Vanadium replacing hafnium in m-hafnium dioxide (charge state +1) was studied in r²SCAN, where its interatomic distance r(V–O) to the 7th closest O atom equals 2.36 angstrom and its spring constant along the line from vanadium to the 7th closest oxygen atom equals -4.0 eV/Å².
Vanadium replacing tin in rutile stannic oxide (P42/mnm) (charge state +1) was studied in r²SCAN, where its d(V–O) for the 4 closest O atoms equals 1.90 angstrom, its longitudinal force constant ΦL(V–O) for the 4 O atoms nearest to V equals 3.3 eV/Å², its distance from V to each of its 5th through 6th closest O neighbors equals 1.95 angstrom and its bond-stretching force constant k between V and its 5th through 6th closest O atoms equals 1.0 eV/Å².